{"formula": "CaIn3Bi2", "sg": "C2/c, no. 15", "xc": "PBEsol", "D(E) averaged from about 0.4 eV below to about 0.4 eV above E_F [states/eV per atom]": 0.444}
{"formula": "SrAg3Ga", "sg": "I4mm, no. 107", "case": "Vac_Ga^× defect, supercell of 25 atoms", "xc": "PBEsol", "D(E) averaged from about 0.4 eV below to about 0.4 eV above E_F [states/eV per atom]": 0.417}
{"formula": "ZrMo2O8", "sg": "C2/m, no. 12", "case": "Ta_Mo defect, 1 of 8 replaced", "xc": "optB86b-vdW", "total magnetic moment per cell [μB]": 1, "max. atomic spin moment m_s [μB]": 0.590}
{"formula": "Rh7Ni2", "sg": "P-31m", "case": "Pt substituting for Ni, 1 in 6", "xc": "MACE-MPA-0 (machine-learned potential)", "substitution energy [eV]": -0.30}